DFT results

hybrid DFT (HSE06) run on (110)-oriented Ir1 Ni1 Y2 surface (Fm-3m, #225), 7.1 Å slab (remark: doubtful: it includes the strain energy of another functional's geometry) finished: surface energy = 1.3 J/m²
vdW-DF-cx run on (10-10)-oriented Hf1 N1 surface (P63/mmc, #194), 8.1 Å slab finished: work function = 3.2 eV [expt.: Hf1 N1 (Fm-3m): work function 3.7 eV]
DFT (r2SCAN) run on (100)-oriented Mg1 Pd5 Zn2 surface (I4/mmm, #139), 8.2 Å slab finished: work function = 4.5 eV
DFT-LDA run on Ag1 Pd4 Zn5 (P4/mmm, #123), Mg dopant on an Ag site, on 1 of 4 sublattice sites (remark: doubtful: it includes the strain energy of another functional's geometry) finished: substitution energy = 0.0 eV
hybrid DFT (HSE06) run on Ag1 Al2 Ti1 (P4mm, #99) finished: density of states within about 0.2 eV of the Fermi level = 0.432 states/eV per atom, mean Fermi velocity = 4.918 10⁵ m/s
PET-MAD-S 1.6 (machine-learned potential) run on ordered MoTa1.5Nb0.5AlC3 (Pm, #6) finished: shear modulus (Hill average) = 53.80 GPa, Young's modulus (Hill average) = 150.0 GPa, highest zone-centre vibration of the computed cell = 763.5 cm⁻¹, energy of mixing from MoNb2AlC3 and MoTa2AlC3 in the R3m structure = -2.641 meV/atom, Poisson's ratio (Hill average) = 0.394, longitudinal speed of sound in a polycrystal = 5.597 km/s
hybrid DFT (HSE06) run on Ge4 Ir2 Ni1, (001) film, roughly 11 angstroms thick, using the ordered phase's crystallographic axes, outermost iridium atoms replaced by cobalt finished: density of states within about 0.2 eV of the Fermi level = 0.361 states/eV per atom
DFT-LDA run on (110)-oriented Se1 Te2 Y3 surface (I4/mmm, #139), 8.9 Å slab finished: density of states within about 0.2 eV of the Fermi level = 0.565 states/eV per atom